Relaxed structures from a DFT study of an O vacancy near the interface of HfO2 on Ge(001)

They can include metastable forms and reference structures, such as a clean host or a free molecule. Learned potentials proposed many of the starting structures, and made any amorphous part.

A periodic cell (Ge88H4Hf37O85, charge -2), relaxed in r2SCAN:
214
Lattice="11.3521 0 0 0 11.3521 0 -0.0988 -0.4446 27.7928" pbc="T T T"
Ge 11.069 8.741 0.449
Ge 0.308 2.431 0.463
Ge 8.119 5.495 0.535
Ge 5.837 7.931 0.511
Ge 2.629 0.052 0.6
Ge 5.081 3.207 0.639
Ge 3.266 4.965 0.638
Ge 8.765 11.265 0.683
Ge 9.79 7 1.679
Ge 7.053 9.767 1.714
Ge 4.175 1.361 1.934
Ge 1.425 4.066 1.935
Ge 4.162 6.864 1.926
Ge 6.894 4.062 2.035
Ge 1.28 9.876 1.956
Ge 10.055 1.377 2.067
Ge 11.255 5.58 3.155
Ge 8.451 8.392 3.245
Ge 5.633 11.202 3.196
Ge 2.744 8.386 3.26
Ge 2.74 2.652 3.442
Ge 8.459 2.723 3.358
Ge 5.597 5.573 3.453
Ge 11.329 11.231 3.5
Ge 7.036 1.236 4.698
Ge 9.879 4.207 4.709
Ge 1.32 6.949 4.663
Ge 4.202 9.818 4.673
Ge 4.167 4.112 4.8
Ge 7.048 7.028 4.759
Ge 9.832 9.777 4.763
Ge 1.374 1.29 4.894
Ge 5.629 2.679 6.14
Ge 2.732 5.558 6.138
Ge 5.608 8.432 6.149
Ge 11.283 8.355 6.131
Ge 11.274 2.768 6.18
Ge 8.468 5.608 6.158
Ge 2.823 11.205 6.197
Ge 8.429 11.219 6.162
Ge 7.043 4.142 7.534
Ge 4.159 6.994 7.534
Ge 4.223 1.298 7.607
Ge 9.845 1.317 7.564
Ge 1.353 4.168 7.609
Ge 9.886 6.984 7.618
Ge 1.356 9.776 7.551
Ge 7.021 9.835 7.602
Ge 11.289 -0.129 8.937
Ge 5.583 5.556 8.926
Ge 5.616 -0.114 9.03
Ge 2.793 2.741 9.002
Ge 8.463 2.767 8.981
Ge 11.3 5.569 9.04
Ge 2.747 8.373 8.99
Ge 8.486 8.455 9.009
Ge 1.346 1.28 10.347
Ge 7.015 6.993 10.308
Ge 7.044 1.35 10.381
Ge 4.191 4.197 10.441
Ge 4.149 9.804 10.397
Ge 9.925 4.113 10.455
Ge 1.332 7.01 10.476
Ge 9.913 9.869 10.478
Ge 8.474 5.646 11.719
Ge 2.723 -0.125 11.784
Ge 8.541 0.063 11.822
Ge 5.62 2.729 11.801
Ge 5.58 8.358 11.752
Ge -0.014 2.626 11.857
Ge 2.681 5.539 11.883
Ge 0.009 8.483 11.957
Ge 7.025 9.928 12.996
Ge 4.039 1.411 13.15
Ge 7.204 4.09 13.108
Ge 4.117 6.993 13.245
Ge 1.397 4.007 13.334
Ge 9.892 6.981 13.269
Ge 1.284 10.054 13.449
Ge 10.013 1.228 13.47
Ge 5.49 -0.109 14.326
Ge 5.855 5.673 14.294
Ge 10.829 5.046 14.408
Ge 9.087 3.266 14.501
Ge 8.215 8.396 14.453
Ge 3.101 8.829 14.569
O 6.788 7.253 14.679
Ge 2.683 2.489 14.94
O 4.402 10.041 15.184
Ge 0.264 0.277 15.301
H 6.305 0.555 15.463
O 4.076 3.391 15.558
H 11.182 5.357 15.853
O 5.952 5.3 16.044
O 8.705 3.089 16.239
O 3.104 5.764 16.217
O 2.686 8.499 16.235
O 8.085 8.842 16.194
O 10.736 10.743 16.632
O 8.546 6.006 16.676
Hf 6.7 7.191 16.825
O 0.139 7.866 16.981
Hf 4.189 4.474 17.258
O 5.019 8.035 17.262
O 4.373 0.679 17.381
Hf 1.958 6.881 17.386
Hf 4.169 9.823 17.41
O 2.151 10.682 17.419
O 5.901 3.052 17.485
Hf 7.59 4.231 17.459
O 8.244 0.582 17.558
O 2.477 3.229 17.832
O 6.218 10.363 17.793
O 0.39 5.621 17.915
Hf 6.295 1.138 17.965
Hf 0.408 9.634 18.032
Hf 2.529 1.198 18.059
Hf 9.951 6.767 18.115
Hf 8.308 9.915 18.056
O 5.959 5.641 18.374
O 7.692 7.794 18.519
Hf 9.784 1.598 18.63
O 0.544 1.333 18.702
O 9.947 8.749 18.679
O 2.951 5.568 18.77
O 10.555 3.572 18.914
O 1.978 8.271 18.887
O 8.111 2.774 19.009
O 8.445 5.3 18.959
Hf 1.119 4.142 19.097
O 9.828 -0.296 19.331
O 4.056 9.899 19.49
O 5.792 0.924 19.871
Hf 6.892 6.514 19.899
O 0.953 10.331 19.911
O 2.948 1.069 19.987
O 4.338 3.691 19.996
O 7.597 10.152 20.006
O 10.305 6.369 20.09
Hf 9.214 4.107 20.444
O 5.973 8.184 20.54
Hf 2.478 9.128 20.688
Hf 5.686 10.26 20.652
Hf 0.856 0.864 20.813
O 10.107 1.83 20.771
O 1.3 2.88 20.782
O 1.373 5.373 20.828
Hf 3.476 5.412 20.761
Hf 4.532 2.067 21.023
Hf 9.233 10.314 21.146
O 7.96 5.539 21.32
O 3.389 7.345 21.286
O 5.44 5.788 21.456
O 10.547 4.442 21.94
Hf 10.94 6.682 21.925
O 9.409 8.481 21.925
O 8.129 3.139 22.037
O 0.865 8.337 22.001
O 4.151 9.577 22.039
O 1.966 10.899 22.097
O 10.832 -0.227 22.195
O 5.399 0.344 22.311
O 8.25 0.235 22.4
Hf 5.14 7.748 22.377
Hf 1.078 3.968 22.509
O 3.239 1.799 22.559
O 3.113 4.463 22.55
O 5.403 3.164 22.66
Hf 6.822 4.585 22.702
O 6.755 9.276 22.74
Hf 9.557 1.869 22.772
O 0.302 2.063 23.209
Hf 3.589 -0.092 23.366
O 0.848 5.855 23.446
O 6.746 6.753 23.383
Hf 0.615 9.82 23.361
O 9.564 6.443 23.465
Hf 8.345 8.152 23.718
Hf 6.724 -0.231 23.87
Hf 3.821 3.27 24.024
O 4.569 7.498 24.318
O 2.436 9.749 24.262
O 9.484 3.365 24.43
O 10.347 9.018 24.399
O 9.443 0.901 24.634
O 1.769 3.676 24.586
O 7.288 4.65 24.663
O 4.968 10.462 24.69
O 2.985 1.383 24.95
O 6.876 1.553 24.889
O 8.004 9.878 24.927
O 0.351 -0.195 25.044
O 4.734 4.763 24.995
Hf 1.01 1.732 25.127
Hf 9.271 5.355 25.112
Hf 6.013 6.296 25.307
Hf 1.432 5.705 25.401
O 8.09 7.014 25.526
Hf 3.619 8.818 25.602
Hf 9.803 10.54 25.6
Hf 8.446 2.274 25.784
O 2.185 7.47 25.828
O 10.975 5.667 26.092
O 11.001 2.331 26.608
O 5.215 7.822 26.663
O 8.57 4.085 26.941
O 2.462 4.781 26.884
H 0.281 7.93 26.925
O 8.577 0.493 27.01
H 5.459 2.366 27.024
O 3.313 9.967 27.218
O 1.463 0.844 27.577
O 6.641 6.02 27.605
O 9.881 9.691 27.59

A periodic cell (Ge88H4Hf37O85, charge -1, net moment 1 μB), relaxed in r2SCAN:
214
Lattice="11.3521 0 0 0 11.3521 0 -0.0988 -0.4446 27.7928" pbc="T T T"
Ge 11.083 8.834 0.411
Ge 0.384 2.493 0.481
Ge 8.187 5.541 0.516
Ge 5.887 7.971 0.5
Ge 2.697 0.084 0.589
Ge 5.143 3.258 0.645
Ge 8.757 0.021 0.658
Ge 3.332 5.025 0.675
Ge 9.847 7.06 1.652
Ge 7.095 9.822 1.706
Ge 4.232 1.404 1.931
Ge 1.317 9.929 1.936
Ge 1.493 4.112 1.961
Ge 6.96 4.12 2.031
Ge 4.232 6.917 1.95
Ge 10.103 1.432 2.051
Ge 11.303 5.631 3.142
Ge 2.785 8.438 3.248
Ge 8.499 8.435 3.226
Ge 5.678 11.24 3.197
Ge 8.516 2.775 3.354
Ge 2.799 2.685 3.453
Ge 5.663 5.616 3.463
Ge 0.02 11.281 3.486
Ge 7.093 1.278 4.69
Ge 9.932 4.257 4.706
Ge 1.369 6.994 4.654
Ge 9.881 9.819 4.747
Ge 4.243 9.858 4.672
Ge 4.227 4.151 4.801
Ge 7.108 7.074 4.762
Ge 1.42 1.326 4.899
Ge 5.683 2.712 6.136
Ge 2.782 5.596 6.126
Ge 11.326 8.395 6.119
Ge 5.648 8.464 6.143
Ge 8.481 -0.099 6.152
Ge 11.313 2.803 6.178
Ge 8.513 5.641 6.16
Ge 2.865 11.233 6.203
Ge 7.086 4.17 7.538
Ge 4.202 7.022 7.536
Ge 4.281 1.325 7.602
Ge 9.888 1.347 7.569
Ge 1.403 4.204 7.593
Ge 9.932 7.023 7.605
Ge 1.394 9.802 7.556
Ge 7.073 9.864 7.586
Ge -0.031 -0.112 8.943
Ge 5.618 5.578 8.93
Ge 5.681 -0.091 9.021
Ge 2.837 2.766 8.981
Ge 8.491 2.782 8.987
Ge -0.006 5.605 9.016
Ge 2.78 8.389 8.995
Ge 8.519 8.474 9
Ge 1.392 1.308 10.33
Ge 7.053 7.014 10.31
Ge 7.094 1.357 10.414
Ge 4.223 4.206 10.437
Ge 9.958 4.162 10.415
Ge 4.21 9.825 10.368
Ge 1.363 7.018 10.485
Ge 9.943 9.877 10.477
Ge 2.792 -0.097 11.749
Ge 8.521 5.67 11.715
Ge 5.614 8.377 11.746
Ge 0.013 2.676 11.803
Ge 5.645 2.745 11.813
Ge 8.568 0.031 11.858
Ge 2.72 5.542 11.886
Ge 0.001 8.463 11.958
Ge 7.034 9.923 13.048
Ge 7.262 4.093 13.085
Ge 4.098 1.39 13.189
Ge 4.171 6.982 13.225
Ge 1.342 4.068 13.332
Ge 9.891 6.997 13.322
Ge 10.044 1.316 13.413
Ge 1.422 9.967 13.351
Ge 5.898 5.649 14.271
Ge 5.487 -0.153 14.408
Ge 9.09 3.276 14.546
Ge 10.807 5.07 14.479
Ge 8.192 8.382 14.516
Ge 3.157 8.769 14.6
Ge 2.341 2.24 14.727
O 6.766 7.234 14.689
Ge 0.372 0.245 14.947
O 4.374 10.019 15.236
H 6.293 0.492 15.557
H 11.221 5.346 15.912
O 5.894 5.191 15.992
O 3.185 2.591 16.242
O 2.622 8.437 16.224
O 8 8.809 16.247
O 8.647 3.015 16.257
O 3.01 5.562 16.383
O 10.949 10.924 16.398
O 8.474 5.936 16.662
Hf 6.59 7.109 16.826
O 0.042 7.924 17.005
O 4.981 8.062 17.207
O 4.376 0.53 17.434
Hf 7.46 4.177 17.418
Hf 1.855 6.903 17.419
O 8.122 0.463 17.482
O 5.719 3.011 17.459
Hf 4.04 9.807 17.535
O 2.106 10.69 17.492
Hf 3.945 4.364 17.604
Hf 2.5 1.31 17.91
O 0.281 5.642 17.902
Hf 6.262 1.117 17.991
Hf 0.273 9.732 18.029
Hf 9.84 6.704 18.152
Hf 8.184 9.797 18.151
O 6.132 10.274 18.219
O 2.221 3.349 18.284
O 5.814 5.602 18.352
Hf 9.752 1.516 18.496
O 7.608 7.691 18.517
O 0.524 1.204 18.633
O 9.872 8.603 18.802
O 8.004 2.663 18.92
O 8.307 5.22 18.939
O 2.84 5.703 18.918
O 1.889 8.338 18.878
O 9.869 10.88 18.897
O 10.443 3.453 18.953
Hf 0.852 4.31 19.341
O 3.954 9.885 19.561
O 5.789 0.977 19.889
O 2.928 1.119 19.878
O 4.305 3.753 19.932
Hf 6.77 6.43 19.905
O 0.656 10.231 20.046
O 10.265 6.097 20.138
O 7.748 10.162 20.141
Hf 9.05 4.005 20.436
O 5.962 8.158 20.505
O 10.066 1.389 20.625
Hf 5.74 10.24 20.556
Hf 0.961 0.861 20.742
Hf 2.431 9.108 20.742
O 1.24 2.88 20.857
Hf 3.415 5.427 20.874
Hf 4.496 2.089 20.98
O 1.259 5.461 21.038
Hf 9.552 10.392 20.985
O 7.868 5.453 21.306
O 3.355 7.359 21.339
O 5.379 5.782 21.485
O 10.447 3.964 21.899
Hf 10.967 6.732 21.927
O 9.536 8.559 21.896
O 8.049 3.016 22.018
O 4.191 9.568 22.03
O 2.023 10.844 22.021
O 0.892 8.312 22.114
O 5.442 0.339 22.24
O 10.922 -0.15 22.353
O 8.374 0.149 22.374
Hf 5.173 7.77 22.399
O 3.238 1.765 22.527
O 5.357 3.173 22.593
Hf 1.009 3.901 22.642
O 3.042 4.412 22.582
Hf 9.651 1.852 22.746
O 6.761 9.221 22.731
Hf 6.805 4.526 22.752
Hf 3.658 -0.115 23.314
O 0.347 2.046 23.375
O 9.526 6.426 23.354
O 6.768 6.707 23.375
Hf 0.624 9.855 23.447
O 0.635 5.739 23.529
Hf 8.383 8.193 23.65
Hf 6.807 -0.202 23.754
Hf 3.843 3.232 24.039
O 4.6 7.493 24.323
O 2.459 9.85 24.296
O 9.519 3.401 24.404
O 10.345 9.042 24.427
O 9.356 0.964 24.62
O 5.017 10.436 24.633
O 1.834 3.689 24.686
O 7.351 4.581 24.709
O 6.781 1.6 24.772
O 4.817 4.743 24.922
O 7.993 9.883 24.897
O 3.096 1.403 24.957
O 0.324 -0.171 25.129
Hf 9.348 5.383 25.073
Hf 1.116 1.709 25.245
Hf 6.065 6.306 25.303
Hf 1.433 5.734 25.453
O 8.132 7.014 25.469
Hf 3.678 8.864 25.572
Hf 9.746 10.606 25.59
Hf 8.317 2.389 25.674
O 2.184 7.526 25.699
O 10.98 5.742 26.162
O 11.126 2.439 26.638
O 5.237 7.825 26.654
O 8.622 4.124 26.932
O 2.531 4.949 26.941
H 0.301 8.054 26.881
O 8.53 0.589 26.982
H 5.516 2.422 27.025
O 3.37 9.972 27.221
O 1.553 0.905 27.568
O 6.7 6.065 27.598
O 9.868 9.778 27.58

A periodic cell (Ge88H4Hf37O85, charge -1, net moment 1 μB), relaxed in r2SCAN:
214
Lattice="11.3521 0 0 0 11.3521 0 -0.0988 -0.4446 27.7928" pbc="T T T"
Ge 0.295 2.435 0.475
Ge 8.106 5.504 0.547
Ge 5.822 7.936 0.519
Ge 11.069 8.743 0.463
Ge 2.615 0.057 0.607
Ge 5.073 3.217 0.639
Ge 3.25 4.974 0.629
Ge 8.761 11.263 0.704
Ge 9.785 7.004 1.685
Ge 7.046 9.768 1.721
Ge 4.169 1.367 1.931
Ge 1.418 4.072 1.937
Ge 4.15 6.867 1.931
Ge 6.884 4.067 2.042
Ge 1.275 9.883 1.97
Ge 10.052 1.381 2.081
Ge 11.254 5.587 3.158
Ge 8.449 8.397 3.249
Ge 5.63 11.211 3.196
Ge 2.743 8.395 3.265
Ge 2.739 2.659 3.442
Ge 8.456 2.732 3.362
Ge 5.592 5.581 3.456
Ge 11.331 11.241 3.513
Ge 7.036 1.242 4.698
Ge 9.88 4.214 4.712
Ge 1.321 6.957 4.663
Ge 4.206 9.825 4.676
Ge 4.167 4.117 4.798
Ge 7.048 7.033 4.762
Ge 9.833 9.784 4.762
Ge 1.381 1.301 4.903
Ge 5.635 2.69 6.136
Ge 2.738 5.566 6.132
Ge 11.287 8.365 6.128
Ge 11.278 2.779 6.184
Ge 8.472 5.616 6.161
Ge 5.615 8.441 6.151
Ge 2.835 11.215 6.202
Ge 8.434 11.226 6.157
Ge 7.047 4.148 7.533
Ge 4.166 6.996 7.528
Ge 1.362 9.784 7.545
Ge 4.243 1.307 7.608
Ge 9.849 1.323 7.561
Ge 1.362 4.182 7.604
Ge 9.895 6.996 7.614
Ge 7.037 9.841 7.598
Ge 11.296 -0.121 8.931
Ge 5.596 5.57 8.925
Ge 5.65 -0.101 9.028
Ge 2.809 2.755 8.99
Ge 8.469 2.773 8.978
Ge 11.312 5.586 9.032
Ge 2.756 8.378 8.978
Ge 8.499 8.463 9.009
Ge 1.36 1.295 10.325
Ge 7.032 7.002 10.31
Ge 7.076 1.355 10.402
Ge 9.929 4.135 10.432
Ge 4.205 4.205 10.432
Ge 4.18 9.803 10.361
Ge 1.342 7.025 10.471
Ge 9.93 9.876 10.477
Ge 2.752 -0.127 11.727
Ge 8.49 5.656 11.722
Ge 5.6 8.374 11.743
Ge 8.577 0.057 11.85
Ge -0.002 2.654 11.82
Ge 5.642 2.75 11.799
Ge 2.715 5.57 11.869
Ge 0.01 8.484 11.963
Ge 7.038 9.934 13.008
Ge 4.082 1.367 13.101
Ge 7.226 4.098 13.114
Ge 4.151 7.003 13.239
Ge 1.353 4.084 13.284
Ge 9.888 6.999 13.29
Ge 1.379 10.025 13.394
Ge 10.057 1.289 13.462
Ge 5.513 -0.108 14.35
Ge 5.875 5.682 14.295
Ge 10.818 5.075 14.445
Ge 9.097 3.284 14.525
Ge 8.206 8.402 14.474
Ge 3.149 8.817 14.587
Ge 2.622 2.485 14.731
O 6.793 7.248 14.697
Ge 0.427 0.322 15.098
O 4.427 10.044 15.202
H 6.304 0.596 15.47
O 3.953 3.209 15.61
H 11.226 5.345 15.882
O 5.917 5.28 16.036
O 8.707 3.082 16.247
O 3.114 5.699 16.168
O 2.693 8.487 16.236
O 8.063 8.842 16.204
O 11 10.838 16.482
O 8.542 5.989 16.678
Hf 6.706 7.169 16.847
O 0.199 7.811 16.909
Hf 4.168 4.404 17.243
O 5.035 8.03 17.279
O 4.416 0.721 17.446
Hf 1.997 6.825 17.362
Hf 4.223 9.837 17.441
O 2.247 10.706 17.393
O 8.29 0.552 17.531
O 5.907 3.056 17.458
Hf 7.606 4.235 17.482
O 2.44 3.192 17.826
O 6.228 10.392 17.776
O 0.4 5.6 17.925
Hf 0.529 9.601 17.904
Hf 6.345 1.168 18.019
Hf 2.575 1.187 18.13
Hf 9.984 6.803 18.086
Hf 8.287 9.908 18.088
O 6.024 5.634 18.38
O 7.735 7.781 18.535
O 9.994 8.84 18.453
Hf 9.79 1.563 18.634
O 0.542 1.318 18.7
O 3.001 5.53 18.727
O 2.023 8.256 18.837
O 10.518 3.54 18.917
O 8.058 2.713 18.989
O 8.51 5.274 18.989
Hf 1.08 4.09 19.096
O 9.783 -0.276 19.421
O 4.074 9.89 19.512
O 0.962 10.306 19.835
O 5.809 0.906 19.916
Hf 6.934 6.508 19.923
O 2.947 1.037 20.045
O 4.342 3.645 19.976
O 10.355 6.63 20.043
O 7.57 10.12 20.02
Hf 9.161 4.007 20.469
O 5.983 8.162 20.565
Hf 3.483 5.378 20.728
Hf 2.459 9.104 20.674
Hf 5.674 10.247 20.711
Hf 0.815 0.819 20.798
O 10.061 1.859 20.796
O 1.259 2.833 20.79
O 1.394 5.325 20.772
Hf 4.537 2.051 21.06
Hf 9.164 10.332 21.213
O 7.977 5.507 21.338
O 3.379 7.316 21.253
O 5.442 5.761 21.449
O 10.538 4.506 21.853
Hf 10.881 6.719 21.919
O 0.855 8.34 22.001
O 9.379 8.491 21.96
O 8.095 3.113 22.072
O 4.115 9.55 22.055
O 1.933 10.882 22.087
O 10.803 -0.22 22.201
O 5.369 0.329 22.347
O 8.201 0.248 22.446
Hf 5.106 7.719 22.375
Hf 1.059 3.979 22.486
O 3.096 4.44 22.524
O 3.224 1.788 22.579
O 5.388 3.158 22.679
Hf 6.801 4.584 22.723
Hf 9.535 1.855 22.812
O 6.73 9.286 22.754
O 0.26 2.091 23.229
Hf 3.551 -0.101 23.378
O 0.823 5.858 23.421
O 6.719 6.748 23.389
Hf 0.593 9.813 23.367
O 9.525 6.443 23.479
Hf 8.309 8.15 23.749
Hf 6.683 -0.235 23.924
Hf 3.788 3.266 24.032
O 4.546 7.5 24.323
O 2.402 9.748 24.274
O 9.451 3.366 24.439
O 10.325 9.018 24.413
O 1.75 3.686 24.573
O 9.421 0.899 24.663
O 7.257 4.652 24.683
O 4.925 10.458 24.716
O 6.852 1.548 24.933
O 0.328 -0.186 25.043
O 2.954 1.386 24.963
O 4.701 4.767 24.993
O 7.98 9.878 24.956
Hf 0.982 1.743 25.135
Hf 9.242 5.357 25.127
Hf 5.98 6.294 25.318
Hf 1.406 5.707 25.385
O 8.059 7.016 25.542
Hf 3.592 8.815 25.612
Hf 9.791 10.535 25.621
Hf 8.429 2.273 25.814
O 2.156 7.468 25.82
O 10.955 5.67 26.086
O 10.981 2.339 26.622
O 5.186 7.818 26.674
O 2.437 4.787 26.879
H 0.289 7.932 26.942
O 8.568 0.493 27.035
H 5.46 2.374 27.028
O 8.554 4.091 26.954
O 3.286 9.96 27.228
O 1.443 0.844 27.587
O 6.624 6.024 27.618
O 9.876 9.691 27.608

A periodic cell (Ge88H4Hf37O85), relaxed in r2SCAN:
214
Lattice="11.3521 0 0 0 11.3521 0 -0.0988 -0.4446 27.7928" pbc="T T T"
Ge 0.299 2.415 0.476
Ge 8.123 5.496 0.533
Ge 5.842 7.931 0.504
Ge 11.106 8.702 0.46
Ge 2.609 0.038 0.608
Ge 5.077 3.191 0.623
Ge 3.266 4.951 0.645
Ge 8.81 11.206 0.692
Ge 9.806 6.978 1.675
Ge 7.065 9.751 1.71
Ge 4.171 1.347 1.92
Ge 1.423 4.049 1.937
Ge 4.169 6.858 1.915
Ge 6.894 4.049 2.014
Ge 1.286 9.861 1.972
Ge 10.063 1.353 2.075
Ge 11.261 5.562 3.15
Ge 8.463 8.373 3.233
Ge 5.639 11.192 3.176
Ge 8.457 2.707 3.336
Ge 2.756 8.374 3.253
Ge 2.741 2.631 3.434
Ge 5.605 5.561 3.432
Ge -0.01 11.22 3.508
Ge 1.329 6.937 4.642
Ge 7.038 1.227 4.674
Ge 9.879 4.186 4.691
Ge 7.057 7.01 4.742
Ge 4.215 9.805 4.659
Ge 9.84 9.765 4.74
Ge 4.172 4.1 4.767
Ge 1.386 1.274 4.898
Ge 5.631 2.672 6.104
Ge 2.746 5.548 6.101
Ge 8.473 5.59 6.139
Ge 11.292 8.345 6.099
Ge 5.62 8.418 6.127
Ge 8.44 11.208 6.123
Ge 11.274 2.753 6.163
Ge 2.839 11.183 6.191
Ge 9.84 1.3 7.537
Ge 7.03 4.131 7.501
Ge 4.169 6.972 7.501
Ge 1.362 9.747 7.529
Ge 4.245 1.291 7.578
Ge 1.367 4.16 7.559
Ge 9.897 6.981 7.577
Ge 7.048 9.825 7.556
Ge 8.438 2.75 8.94
Ge 5.593 5.555 8.906
Ge 11.292 11.204 8.9
Ge 5.658 -0.123 8.979
Ge 2.807 2.742 8.953
Ge 11.317 5.564 8.976
Ge 2.757 8.336 8.96
Ge 8.49 8.439 8.971
Ge 1.358 1.279 10.274
Ge 9.893 4.144 10.347
Ge 7.023 6.997 10.289
Ge 4.207 9.771 10.302
Ge 7.045 1.341 10.373
Ge 4.191 4.195 10.405
Ge 1.349 6.955 10.444
Ge 9.918 9.844 10.433
Ge 2.805 -0.131 11.637
Ge 11.297 2.66 11.701
Ge 8.492 5.66 11.686
Ge 5.596 8.357 11.736
Ge 8.517 0.002 11.793
Ge 5.613 2.75 11.781
Ge 2.719 5.523 11.896
Ge -0.01 8.408 11.886
Ge 7.009 9.92 13.029
Ge 4.074 1.35 13.102
Ge 7.219 4.106 13.065
Ge 1.281 4.011 13.235
Ge 1.468 9.886 13.196
Ge 9.966 1.315 13.305
Ge 4.167 6.989 13.259
Ge 9.891 6.978 13.285
Ge 5.929 5.7 14.307
Ge 5.483 -0.117 14.384
Ge 10.805 5.046 14.447
Ge 2.149 2.047 14.489
Ge 9.062 3.285 14.485
Ge 8.244 8.425 14.484
Ge 0.376 0.189 14.619
Ge 3.183 8.825 14.608
O 6.819 7.282 14.692
O 4.349 10.108 15.241
H 6.276 0.573 15.508
H 11.246 5.308 15.875
O 5.977 5.281 16.04
O 2.681 2.253 16.113
O 8.596 3.09 16.184
O 2.598 8.495 16.202
O 8.107 8.898 16.218
O 11.23 10.941 16.186
O 3.158 5.64 16.439
O 8.56 6.025 16.656
Hf 6.687 7.212 16.835
O 0.06 7.993 17.027
O 5.1 8.235 17.154
Hf 7.529 4.268 17.404
Hf 1.962 6.97 17.423
O 8.168 0.592 17.534
O 4.481 0.675 17.544
O 5.741 3.141 17.513
O 2.249 10.761 17.546
Hf 4.182 9.952 17.645
Hf 4.144 4.592 17.765
O 0.402 5.695 17.832
Hf 0.439 9.827 17.895
Hf 2.526 1.392 17.958
Hf 6.352 1.275 18.14
Hf 9.958 6.767 18.131
Hf 8.235 9.921 18.125
O 2.453 3.465 18.277
O 6.261 10.412 18.317
O 5.881 5.775 18.389
O 7.726 7.819 18.507
Hf 9.811 1.591 18.608
O 10.047 10.888 18.623
O 0.581 1.33 18.668
O 2.026 8.448 18.84
O 8.032 2.771 18.904
O 10.501 3.552 18.888
O 8.348 5.321 18.93
O 2.98 5.869 18.965
O 10.051 8.603 19.022
Hf 0.957 4.353 19.274
O 4.114 9.983 19.648
Hf 6.878 6.579 19.942
O 5.905 1.06 20.043
O 2.944 1.184 19.996
O 4.384 3.833 20.043
O 10.374 6.077 20.036
O 0.716 10.326 19.98
O 8.038 10.259 20.178
Hf 9.154 4.151 20.415
O 6.056 8.282 20.538
O 10.07 1.549 20.637
Hf 2.515 9.197 20.722
Hf 9.964 9.867 20.682
Hf 5.96 10.349 20.74
Hf 0.963 0.952 20.849
O 1.223 2.962 20.808
Hf 3.464 5.499 20.937
O 1.353 5.477 20.982
Hf 4.502 2.126 21.081
O 7.966 5.597 21.314
O 3.374 7.449 21.366
O 5.443 5.885 21.474
O 9.424 8.303 21.829
O 10.511 4.364 21.914
Hf 10.914 6.617 21.935
O 0.758 8.352 21.918
O 8.112 3.162 21.958
O 4.207 9.656 22.062
O 1.964 10.881 22.068
O 10.756 10.989 22.224
O 5.367 0.431 22.39
Hf 5.174 7.87 22.418
O 8.075 0.42 22.577
O 3.186 1.835 22.582
Hf 1.015 3.947 22.593
O 3.054 4.489 22.649
Hf 9.463 1.743 22.7
O 5.357 3.237 22.718
Hf 6.832 4.602 22.702
O 6.742 9.353 22.724
O 0.318 1.956 23.115
Hf 3.59 -0.089 23.384
O 6.758 6.812 23.371
Hf 0.605 9.775 23.389
O 0.754 5.838 23.498
O 9.535 6.405 23.457
Hf 8.369 8.175 23.667
Hf 6.727 -0.151 23.945
Hf 3.775 3.285 24.105
O 2.457 9.682 24.198
O 4.569 7.502 24.315
O 9.478 3.376 24.414
O 10.338 8.958 24.377
O 1.676 3.648 24.63
O 7.261 4.694 24.638
O 9.606 0.914 24.672
O 4.914 10.476 24.741
O 8.021 9.886 24.91
O 2.906 1.38 24.964
O 0.398 -0.301 25.081
O 6.952 1.557 25.056
Hf 0.918 1.674 25.085
O 4.697 4.774 25.064
Hf 9.249 5.363 25.121
Hf 6.014 6.32 25.297
Hf 1.387 5.704 25.45
O 8.083 7.042 25.507
Hf 3.616 8.828 25.602
Hf 9.81 10.496 25.601
Hf 8.59 2.256 25.838
O 2.172 7.46 25.822
O 10.934 5.692 26.143
O 10.957 2.306 26.63
O 5.213 7.83 26.665
O 8.571 4.094 26.938
O 2.422 4.765 26.912
O 8.653 0.426 27.025
H 5.449 2.341 27.012
H 0.377 7.906 26.964
O 3.271 9.947 27.224
O 1.428 0.816 27.602
O 6.659 6.033 27.608
O 9.905 9.622 27.597
